First-principles data

formula & symmetry & case & functional & remark & result \\
\hline
wurtzite AlN & P63mc & Be on Al's site next to interstitial H, charge -1, spin 1/2, about Cs symmetry, nucleus: N with 1 Be at 1.86 Å, 3 Al at 1.87 to 1.91 Å and 1 H at 2.01 Å, 2.01 Å from the atom with the most spin, mean of 2 alike & r²SCAN on HSE06 geometries & this charge is never the stable one; in a test radical the isotropic part was over 25% off the all-electron value & isotropic ¹⁴N hyperfine coupling a 21.5 MHz; axial ¹⁴N hyperfine coupling b (A∥ = a + 2b) 4.87 MHz \\
wurtzite GaN & - & vacancy–Sn defect pair (V_Ga–Sn_Ga), charge 0, spin 1, about Cs symmetry, nucleus: N with 3 Ga at 1.87 to 1.88 Å, 3.51 Å from the atom with the most spin & hybrid DFT (HSE06) & - & isotropic ¹⁴N hyperfine coupling a 3.46 MHz; axial ¹⁴N hyperfine coupling b (A∥ = a + 2b) 1.24 MHz; quadrupole coupling eQVzz/h of ¹⁴N -1.96 MHz; field-gradient asymmetry η 0.05; net spin on the atom (in its Voronoi cell) 0.049 electrons; net s spin on the atom (in its PAW sphere) 0.003 electrons \\
c-BN & - & H–C defect pair (H_i–C_N), charge -1, spin 1/2, about Cs symmetry, nucleus: N with 1 H at 1.04 Å and 3 B at 1.53 Å, 2.38 Å from the atom with the most spin & hybrid DFT (HSE06) & this charge is never the stable one & isotropic ¹⁴N hyperfine coupling a 38.4 MHz; axial ¹⁴N hyperfine coupling b (A∥ = a + 2b) 3.57 MHz; net spin on the atom (in its Voronoi cell) 0.060 electrons; net s spin on the atom (in its PAW sphere) 0.012 electrons; net p spin on the atom (in its PAW sphere) 0.042 electrons \\